DFT results

bare GaN(10-10), C atom (in C2H6ClSi; bonded to 3 H and Si; one of 2 alike) of reacted SiMe3Cl (split into C2H6ClSi (on Ga and N) and CH3 (on Ga)), coverage 1.01 per nm²
functional: HSE06 ΔSCF on r2SCAN+rVV10 geometries
remark: not checked against measurements; other products may be lower
C 1s photoelectron line shift in binding energy, with C coordinated to 3 H and one Si in TMCS vapor set to zero: -0.81 eV

adsorbate-free (111) surface of CoSi2 with Si/Co/Si as its top three atomic layers, C atom (in CF; bonded to F, and to 2 Si and 2 Co of the surface) of reacted CF2 (split into CF (on Co and Si) and F (on Si)), coverage 0.91 per nm²
functional: PBEsol ΔSCF on r2SCAN+rVV10 geometries
remark: not checked against measurements; other products may be lower
ΔE_B(C 1s) relative to C bound to 2 F in CF2(g), with the adsorbate-free work function φ added to the Fermi-referenced E_B: -8.02 eV

SiO2/4H-SiC stack with (0001) and (000-1) interfaces (model 4), C atom (bonded to 1 N at 1.56 Å and 3 Si at 1.93 to 1.95 Å; bonded to the added N; 1.3 Å into the 4H-SiC from the interface at the Si face (0001) of 4H-SiC) at a C dangling bond (backed by three C, a C on a Si site of the top layer) with N in place of the C (charge 0; 0.9 Å into the 4H-SiC from the interface at the Si face (0001) of 4H-SiC) in a stack
functional: r2SCAN ΔSCF on HSE06 geometries
remark: atoms' shifts narrowly missed their lab check; one small model of the interface
C 1s XPS chemical shift from the mean binding energy in the defect-free 4H-SiC interior: 1.26 eV

a-SiO2 with OH coverage of 4.1 nm⁻², C atom (in a molecule with no bond to the surface; bonded to 2 C and S) of intact adsorbed PhSH, coverage 0.69 per nm²
functional: PBEsol ΔSCF on r2SCAN+rVV10 geometries
remark: not checked against measurements; one small patch, and a learned potential made the glass; the surface is metastable, as it has a lower form
core-level C 1s binding-energy shift (relative to C bonded to 2 C and S in gaseous PhSH): -0.61 eV